Calculated properties

(Ga, F) co-substituted perovskite BaZrO3 (1 Ga on Zr sites and 1 F on O sites per 8 formula units), lowest-energy configuration found, zero stress, space group P4, pseudocubic axes with a ≤ b ≤ c
functional: PBEsol on r²SCAN+rVV10 geometries
remark: this method missed its lab check
optical dielectric constant along the a axis: 4.84
ε_∞ along b: 4.84
clamped-ion dielectric constant in the c direction: 4.76